{"compound": "α-cristobalite SiO2(101) with a single-silanol density of 4.9 nm⁻²", "system": "band of the O-H stretch of OH bonded to Hf (the 3rd highest in wavenumber of 3 such; one mode per cell) at the reacting site before the step Hf-O-H* + ZnEt2 → Hf-O-ZnEt* + C2H6 (earlier: HfCl4 binds at O-H and loses Cl as HCl, then H2O replaces the grafted group's Cl with OH, releasing HCl (three times)), cell area 1.6 nm²", "method": "r2SCAN+rVV10", "mean length of the bonds involved in the stretch [Å]": 0.962, "interatomic force constant along the bond axis, from the Cartesian Hessian [eV/Å²]": 49.6}